DFT results

Within r2SCAN, CaLiGa3 (I-4m2, tetragonal) is found to have an average DOS within approximately ±0.4 eV of the Fermi level of 0.329 states/eV per atom.
Within r2SCAN, Ir2SnGe (Pmma, orthorhombic) ((1+1) SL) is found to have an average DOS within approximately ±0.4 eV of the Fermi level of 0.366 states/eV per atom.
Ti2ZnN MAX phase was studied in PBEsol, where its average DOS within approximately ±0.4 eV of the Fermi level equals 0.542 states/eV per atom.
Within r2SCAN+SOC, LaAuInGa2 (Imm2, orthorhombic) is found to have an average DOS within approximately ±0.4 eV of the Fermi level of 0.288 states/eV per atom.
Hf2Zr2C2SeS (P-6m2) (1 + 1 superlattice) was studied in HSE06, where its average DOS within approximately ±0.4 eV of the Fermi level equals 0.174 states/eV per atom.
Within LDA, TiSeS (P-4m2, tetragonal) ((2+2) SL) is found to have an average DOS within approximately ±0.4 eV of the Fermi level of 0.299 states/eV per atom.
Within r2SCAN, In8TeSeS2 (Pmm2, orthorhombic) ((2+2) SL) (remark: doubtful) is found to have an average DOS within approximately ±0.4 eV of the Fermi level of 0.252 states/eV per atom.
AuB2 (P6/mmm) was studied in AM05, where its average DOS within approximately ±0.4 eV of the Fermi level equals 0.341 states/eV per atom.
Within r2SCAN+rVV10, Mn2FeIr2CoAl2 (P-4m2, tetragonal) (remark: doubtful: the cell's symmetry or starting geometry may have kept it from a lower structure) is found to have an average DOS within approximately ±0.4 eV of the Fermi level of 0.572 states/eV per atom and a degree of spin polarisation around EF of -1.69 %.
Within r2SCAN, La2Co2Si3Ge3 (Pmm2) (1 + 1 superlattice) is found to have an average DOS within approximately ±0.4 eV of the Fermi level of 0.351 states/eV per atom.
TiCrMn (I4mm, tetragonal) was studied in PBEsol, where its average DOS within approximately ±0.4 eV of the Fermi level equals 0.634 states/eV per atom.
Within vdW-DF2, TiB (Pnma) is found to have an average DOS within approximately ±0.4 eV of the Fermi level of 0.575 states/eV per atom.